Crystal  Symmetry  Theory  Remark  ΔH$_{f}$ [eV per atom]
tetragonal YGaN$_{2}$  P4/mmm  PET-OMat-S (machine-learned potential)  -  -0.7
SbBiSeTe2  R3m  PET-OMAD-S (machine-learned potential)  doubtful: it includes the strain energy of another functional's geometry  -0.2
orthorhombic Sb$_{2}$CO$_{5}$  Imm2  vdW-DF2  doubtful: it includes the strain energy of another functional's geometry  -1.2
trigonal Ca$_{3}$SnI$_{8}$  P3m1  MACE-MPA-0 (machine-learned potential)  doubtful: it includes the strain energy of another functional's geometry  -1.5
HfTaSi2  Cmmm  DFT (PBE)  -  -0.3
hexagonal Rb$_{6}$NiO$_{4}$  P6$_{3}$mc  PBE+U  -  -1.2
monoclinic LuAlSi$_{2}$O$_{7}$  C2/c  DFT (r2SCAN)  -  -3.2
hexagonal CuSi$_{3}$  P$\bar{6}$m2  DFT (PBE)  -  0.4